{"compound": "breithauptite (NiSb)", "space_group": "P63/mmc", "system": "temperature: 1300, phases: crystal", "method": "DFT-r2SCAN", "volume of the crystal at 1300 K from ab initio molecular dynamics [Å³ per atom]": 18.19}
{"compound": "AlW3", "space_group": "Pm-3n", "method": "DFT-r2SCAN", "average volume per atom [Å³ per atom]": 15.4}
{"compound": "Tc2V2Ti", "space_group": "I4/mmm", "method": "DFT-r2SCAN", "shear modulus [GPa]": 112, "modulus of elasticity [GPa]": 290}
{"compound": "InOCl", "space_group": "Pmmn", "method": "r2SCAN+rVV10", "average volume per atom [Å³ per atom]": 19.4}
{"compound": "GaY3N", "space_group": "Pm-3m", "method": "r2SCAN+rVV10", "formation enthalpy [eV per atom]": -1.16}
{"compound": "(101) Hf2KN3 surface", "space_group": "I4/mmm", "method": "DFT-r2SCAN", "E_surf [J/m^2]": 1.27}
{"compound": "NiFeTiZrSb2", "space_group": "P21/m", "method": "r2SCAN+rVV10", "B0 [GPa]": 121}
{"compound": "Mo11CoBa12O48", "space_group": "C2", "method": "r2SCAN+U", "remark": "the magnetic order is undecided", "net spin moment [μB/atom]": 0.01}
{"compound": "(111) InLiI2 surface", "space_group": "I-42d", "method": "r2SCAN+rVV10", "remark": "perhaps lowered by a distortion", "E_surf [J/m^2]": 0.19}
{"compound": "Ir4BaSb12", "space_group": "Im-3", "method": "DFT-r2SCAN", "average volume per atom [Å³ per atom]": 24.8}
{"compound": "KMnW2O8", "space_group": "P-1", "method": "DFT-r2SCAN", "OH adsorption free energy [eV]": 1.25, "overpotential for water oxidation to O₂ [V]": 0.44, "ΔG(OH* → O*) [eV]": 1.67, "absolute deviation of the OH* → O* reaction free energy from 1.6 eV [eV]": 0.07}
{"compound": "MgSn3O7", "space_group": "P-1", "system": "(-121) surface", "method": "DFT-r2SCAN", "E_surf [J/m^2]": 1.24}